Calculated properties

When a Re-for-W substitution in ReO3-type tungsten trioxide (1 out of 8) is calculated with DFT (PBEsol) (remark: doubtful), the substitution energy is 1.56 eV. We ran HISS on the (11-20) surface of rhombohedral Zr4CuC2N in R-3m, rhombohedral (thickness t = 4.9 Å) and found that its density of states N(E) averaged over approximately EF ± 0.2 eV is 0.340 states/eV per atom. We ran DFT (LDA) on an atomically thin sheet of monoclinic At2Br in C2, monoclinic (layer count 2) and found that its directionally averaged hole effective mass (harmonic mean) is 0.724 m₀. When tetragonal RhPt2Ni2Al5 in P4/mmm, tetragonal is calculated with DFT (r2SCAN), the density of states N(E) averaged over approximately EF ± 0.2 eV is 0.351 states/eV per atom.